Simulation summary

r2SCAN+rVV10 run on La4 Pt3 Te1 (Cmcm) finished: crystallographic density D_x = 9.69 g/cm3, formation energy ΔE_cp relative to the most competing phases = 54 meV atom⁻¹, cohesive energy = 6.06 eV/atom, N(E_F) = 0.70 per eV per atom
harmonic phonons (r2SCAN+U, with PBEsol+U's Born charges) run on B2 Cr1 O6 Y1 (R-3) finished: lowest q = 0 optical phonon wavenumber at the r2SCAN+U level (negative for an unstable mode) = 144 cm-1, highest Γ-point phonon frequency without LO-TO splitting (r2SCAN+U) = 1253 cm-1, r2SCAN+U frequency of the lowest cell-doubling zone-boundary phonon (imaginary modes listed as negative) = 81 cm-1, imaginary soft-mode frequency from r2SCAN with a Hubbard U correction (most negative value, 0 if none) = 0 cm-1, maximum phonon frequency (r2SCAN+U) = 1366 cm-1, average phonon frequency (r2SCAN+U) = 539 cm-1
DFT-PBEsol run on S1 Sb3 Zr5 (P63/mcm), (0001) surface finished: work function = 3.5 eV
PBEsol, for the best-conducting or the mean polarisation run on SrCu9Zn2 (I41/amd), wavelength: 633, thickness: 10 (remark: above a zero of ε1 at 6.95 eV that is too damped to count) finished: lowest plasmon excitation energy (polarization-averaged or polarized along the best-conducting direction) = 11.63 eV